Formula	Symmetry	Case	Theory	Remark	Result
PbGeO<sub>2</sub>	Cm, No. 8	at a pressure of 0.5 GPa	DFT-LDA	doubtful	hole mass (harmonic mean over directions) 2.659 m_e
WZrO<sub>5</sub>	Pmm2, No. 25	at a pressure of 5 GPa	GGA-PBE	-	hole mass (harmonic mean over directions) 2.367 m_e
H2ZnSO5	P-1	-	mBJ	doubtful: the differences between the cells may be largely numerical noise or rounding	hole mass (harmonic mean over directions) 2.086 m_e
ordered Hf<sub>0.5</sub>Zr<sub>0.5</sub>NiSn	R3m, No. 160	-1% [0001] uniaxial strain	DFT-LDA	-	hole mass (harmonic mean over directions) 0.581 m_e; energy relative to the unstrained cell 1.208 meV/atom; uniaxial stress, positive in tension -2.060 GPa
CdZn3S4	P3m1	+2.4% uniaxial strain along [1-100]	GGA-PBE	-	hole mass (harmonic mean over directions) 0.482 m_e
rhombohedral yttrium oxyfluoride	R-3m, No. 166	+1.2% biaxial strain parallel to (0001)	GGA-PBEsol	-	hole mass (harmonic mean over directions) 2.525 m_e; energy relative to the unstrained cell 1.911 meV/atom; mean in-plane stress, positive in tension 2.891 GPa
ordered BaZr<sub>0.5</sub>Ti<sub>0.5</sub>O<sub>3</sub>	Fm-3m, No. 225	-	WC	-	hole mass (harmonic mean over directions) 1.130 m_e
tetragonal BTO	-	+1% [001] uniaxial strain	vdW-DF-cx	doubtful	hole mass (harmonic mean over directions) 1.166 m_e
Ge<sub>2</sub>SiN<sub>4</sub>	Cc, No. 9	-	DFT-LDA	doubtful	hole mass (harmonic mean over directions) 1.286 m_e
NiLiO<sub>6</sub>Cl	P312, No. 149	(11-20)-plane biaxial strain: +2%, cell clamped out of plane	GGA-PBE	-	hole mass (harmonic mean over directions) 4.227 m_e; energy relative to the unstrained cell 3.599 meV/atom; mean in-plane stress, positive in tension 3.344 GPa
ZnCd<sub>4</sub>MgTe<sub>6</sub>	Cm, No. 8	-0.5% biaxial strain parallel to (001)	r²SCAN	-	hole mass (harmonic mean over directions) 0.260 m_e
ordered In<sub>0.75</sub>Ga<sub>0.25</sub>Se	P3m1, No. 156	-0.5% [0001] uniaxial strain	r2SCAN+D3(BJ)	-	hole mass (harmonic mean over directions) 0.202 m_e